Calculated properties

Q: What does HISS+SOC give for the (100) surface of Mg2HfO4 in C2/m (15.8 Å film) (remark: doubtful: it includes the strain energy of another functional's geometry)?
A: The γ_surf is 0.79 J/m2.

Task: estimate the r²SCAN result for Co2AgCu (11-20) in R-3m (5.2 Å film).
Answer: γ_surf 1.56 J/m2

Task: estimate the HSE result for CsAuC2 (110) in P4/mmm (10.0 Å film).
Answer: γ_surf 0.12 J/m2

Q: What does PBEsol+SOC give for the (10-10) surface of Y6FeSn2 in P-62m (7.0 Å film)?
A: The γ_surf is 1.18 J/m2.

Q: What does r2SCAN+D3(BJ)-ATM give for Rh2O3(II)-type Ga2O3 (010) (7.5 Å film)?
A: The γ_surf is 1.90 J/m2.

Q: What does HSE give for Cs2GeBr6 (110) in Fm-3m (3.8 Å film)?
A: The γ_surf is 0.10 J/m2.

Q: What does HSE give for Ti2V2C3 (001) in C2/m (4.9 Å film) (remark: doubtful: it includes the strain energy of another functional's geometry)?
A: The γ_surf is 2.69 J/m2.

Q: What does rev-vdW-DF2+U give for BeZnS2 (110) in Pmn2_1 (9.7 Å film) (remark: doubtful: it includes the strain energy of another functional's geometry)?
A: The γ_surf is 1.28 J/m2.

Task: estimate the GAM result for TiTaZnC (11-20) in R3m (9.2 Å film) (remark: doubtful: it includes the strain energy of another functional's geometry).
Answer: γ_surf 2.46 J/m2

Q: What does sX-LDA give for the (110) surface of BaSrPt in F-43m (10.5 Å film) (remark: doubtful: it includes the strain energy of another functional's geometry)?
A: The γ_surf is 0.49 J/m2.

Q: What does r²SCAN give for V2Sn (110) in I4/mmm (11.4 Å film)?
A: The γ_surf is 1.52 J/m2.

Task: estimate the PET-OMat-S (machine-learned potential) result for MoCr (010) in Cmmm (10.7 Å film).
Answer: γ_surf 2.71 J/m2

Q: What does PET-OMat-S (machine-learned potential) give for V3Cr (110) in P4/mmm (8.2 Å film)?
A: The γ_surf is 2.60 J/m2.

Q: What does N12 give for the (11-20) surface of TaNbC2 in R3m (7.7 Å film) (remark: doubtful: it includes the strain energy of another functional's geometry)?
A: The γ_surf is 3.59 J/m2.

Q: What does MACE-MPA-0 (machine-learned potential) give for the (110) surface of MnPd3Al4 in P4/mmm (6.3 Å film)?
A: The γ_surf is 1.26 J/m2.

Task: estimate the PET-OMat-S (machine-learned potential) result for IrNiO4 (001) in P2/c (10.0 Å film).
Answer: γ_surf 1.21 J/m2

Q: What does GGA-PBEsol give for CdHg4SSe4 (100) in I-4m2 (6.4 Å film)?
A: The γ_surf is 0.26 J/m2.

Q: What does LDA give for Al3As2Sb (100) in Pmn2_1 (12.4 Å film)?
A: The γ_surf is 0.80 J/m2.

Q: What does LDA give for NiSn2 (010) in Pnma (4.0 Å film) (remark: doubtful: it includes the strain energy of another functional's geometry)?
A: The γ_surf is 1.04 J/m2.

Task: estimate the PET-OMat-S (machine-learned potential) result for double perovskite La2ZnRhO6 (010) (5.7 Å film).
Answer: γ_surf 1.03 J/m2

Q: What does HSE give for the (11-20) surface of CsKZn2As2 in P-3m1 (4.2 Å film)?
A: The γ_surf is 0.33 J/m2.

Q: What does HSE give for the (110) surface of Ru2RhAl3 in P4/mmm (6.3 Å film) (remark: doubtful: it includes the strain energy of another functional's geometry)?
A: The γ_surf is 2.42 J/m2.

Task: estimate the PET-OMAD-S (machine-learned potential) result for Sc3Rh (010) in Pnma (4.2 Å film).
Answer: γ_surf 1.30 J/m2

Q: What does vdW-DF-C09 give for Sr2La2O5 (001) in Cmce (13.6 Å film) (remark: doubtful: it includes the strain energy of another functional's geometry)?
A: The γ_surf is 1.72 J/m2.